Simulation summary

formula	system	theory	remark	quadrupole coupling C_Q of ⁶⁷Zn [MHz]	field-gradient asymmetry η
amorphous In-Ga-Zn oxide (In:Ga:Zn = 1:1:4)	Zn atom (bonded to 4 O at 1.99 to 2.05 Å), defect-free, quenched sample 6	DFT (r2SCAN)	such values missed their lab check; a learned potential made the glass	34.7	0.26